compound & space group & system & functional & remark & result \\
\hline
Mo native oxide, modeled as a-MoO$_{3}$ with 4.1 OH/nm² & - & reaction OH* + EtOH → OEt* + H2O (EtOH = ethanol), surface cell area 1.46 nm², p = 10 Pa & transition-state theory on HSE06-D3(BJ)//r2SCAN+rVV10 & r2SCAN+rVV10 missed its lab check on sticking probabilities; one patch of a glass that a learned potential made & log10 of the net rate per site in s⁻¹ at 150 °C, for this reaction in the absence of competing ones 1.3; log10 of the net rate per site in s⁻¹ at 250 °C, for this reaction in the absence of competing ones 1.0; log10 of the net rate per site in s⁻¹ at 350 °C, for this reaction in the absence of competing ones 0.8; log10 of the net rate per site in s⁻¹ at 450 °C, for this reaction in the absence of competing ones 0.7 \\
polar orthorhombic (Pca21) HfO$_{2}$ with Sr on 3.12% of the cation sites and compensating vacancies on 1.56% of the O sites & - & (001) thin film under 0% biaxial strain, one quasirandom Hf$_{31}$SrO$_{63}$ supercell & DFT-r2SCAN & not checked against measurements & one third of the trace of the static dielectric tensor at fixed strain 21.8; through-thickness static dielectric constant at fixed strain 22.7; average ion-clamped dielectric constant ε$_{∞}$ 4.65; clamped static relative permittivity along a (long axis) 19.5; static dielectric constant along b at fixed strain 23.1; clamped static relative permittivity along the polar axis c 22.7 \\
Si$_{32}$P$_{4}$O$_{74}$ model of phosphosilicate glass with one phosphorus atom per eight silicon atoms & - & one triplet O2 molecule, static geometry at the minimum-energy site of one simulation cell, centre 2.97 Å from the closest atom of the guest-free glass, closest contact O···O = 2.89 Å & r2SCAN+rVV10 & the glass is a bond-switching model; the search can miss sites where the gas takes an electron or reacts & net Bader charge on the molecule -0.01 e; fraction of the free-molecule spin retained on the molecule 0.99; bond length of the molecule 1.225 angstrom; maximum host-atom displacement 0.24 angstrom; strain energy E$_{strain}$ of the host glass 0.00 eV \\
the gas-phase ligand exchange Al(CH3)2Cl + Zn(C2H5)2 → Al(C2H5)(CH3)Cl + Zn(C2H5)(CH3) & - & - & PW6B95-D3(BJ)//ωB97X-D3(BJ) & not checked against measurements & ΔH$_{r}$(T = 298 K) -3.6 kJ/mol \\
HfZrO4 & Cmmm & Ge on Zr's site & DFT-r2SCAN & - & number of unpaired spins in charge state +1 1; number of unpaired spins in charge state 0 0.0; number of unpaired spins in charge state -2 0.0 \\
silicon (amorphous, hydrogenated, 10 at.% H, cell formula H$_{12}$Si$_{108}$) & - & one NH3 molecule, bottleneck in one amorphous cell, ringed by 17 Si atoms, centred 0.81 Å from the closest atom of the unperturbed matrix, shortest contact d(H–H) = 1.64 Å & r2SCAN+rVV10 & a learned potential made the glass; for the intact gas, which may also react with the glass & site-to-site jump distance across the barrier 5.6 angstrom; maximum host-atom displacement between the endpoints of the migration step 0.2 angstrom; hopping barrier for that one jump from its shallower minimum, using coarser settings 1.17 eV; barrier height of that single hop above the lower of its two minima, at coarser numerical settings 1.28 eV \\
an O vacancy with added H near the interface of amorphous HfO2 on amorphous InGaZnO4 & - & 1.1 Å into the amorphous HfO2 from interface 1 & HISS & one site in one model; shallow levels aren't counted; the passivant doesn't stay bonded at the defect; a nearby site is lower; a lower state of another sort isn't counted; includes a wider rearrangement of the stack & equilibrium charge state over the entire bandgap of amorphous InGaZnO$_{4}$ 3 e \\
InGaZnO$_{4}$ in the amorphous phase & - & O atom (of a hydroxyl; neighbours In at 2.09 Å (which has 5 O), Zn at 2.09 Å (4 O), In at 2.27 Å (6 O); H at 1.001 Å; 1.0 Å from the defect) at interstitial H (charge +1; as a hydroxyl; nearest metals In at 2.4 Å, In at 2.7 Å, Zn at 2.8 Å, Ga at 2.8 Å and In at 2.9 Å) & LAK with a full core hole on r2SCAN geometries & such values missed their lab check; a learned potential made the glass & O K-edge XANES onset shift (same atom, with defect minus without) 2.15 eV; change in oxygen K-edge X-ray absorption centroid energy from that of the same atom without the defect 0.99 eV \\
Ga vacancy with added 3 H near the interface of amorphous SiO2 on amorphous InGaZnO4 (model 2) & - & 2.4 Å into the a-InGaZnO$_{4}$ from interface 1 & DFT-HSE06 & one site in one model; the defect moves or rebonds away from this site; includes a wider rearrangement of the stack; not checked against measurements & BE (positive if bound) vs. 3 separate interstitial H 5.0 Å into a-InGaZnO$_{4}$, E$_{F}$ set at the a-InGaZnO$_{4}$ CBM 3.16 eV \\
free pair of neutral helium and neon atoms & - & lowest electronic state found, head-on collision, vs. center-of-mass energy & scalar-relativistic LDA & the same calculation in r2SCAN missed its lab check on noble gases' repulsion below 80 eV & r$_{min}$(E = 1 eV) 1.502 angstrom; r$_{min}$(E = 3 eV) 1.268 angstrom; r$_{min}$(E = 10 eV) 0.991 angstrom; r$_{min}$(E = 30 eV) 0.701 angstrom; r$_{min}$(E = 100 eV) 0.4126 angstrom; r$_{min}$(E = 300 eV) 0.2605 angstrom \\
unsupported (11$\bar{2}$0) nanosheet of 10 cation layers taken from the wurtzite polymorph of ZnO (P6_3mc) & - & replacement of 3 O by 2 N at an areal density of 1 per 29 Å² on each face & PBEsol on r2SCAN+rVV10 geometries & not checked against measurements & surface formation energy (mean of both faces, relative to the crystal and free NH3 and H2O at 0 K) 3.2 J m⁻²; energy relative to the bulk wurtzite (P63mc) phase and free NH3 and H2O at 0 K 585.6 meV per cation; reaction energy per 3 O replaced by 2 N in the bare film, consuming NH$_{3}$ and releasing H$_{2}$O (negative if favorable) 3.955 eV; magnitude of the vacuum-level offset between the two faces 0.01 eV \\
reactant complex of the gas-phase reaction Hf(CH3O)3Cp + Si(OH)2(OSiH3)2 → Hf(OSi(OH)(OSiH3)2)(CH3O)2Cp + CH3OH & - & singlet; second reactant: a molecular model of a geminal silanol; surface modeled: silica & r2SCAN-D4//ωB97X-D3(BJ) & not checked against measurements & enthalpy relative to the separated reactants at 298 K -66.9 kJ/mol \\